Calculated properties

Formula  Space group  Case  Theory  Remark  ΔE_sub [eV]
monoclinic ordered GaP0.2As0.6Sb0.2  Cm, no. 8  S replacing Sb (S_Sb), substituted fraction x = 1/5  HSE06  doubtful: it includes the strain energy of another functional's geometry  0.19
monoclinic CdHg2SSe2  Cm, no. 8  Cl replacing S (Cl_S), substituted fraction x = 1/6  r2SCAN  -  -0.20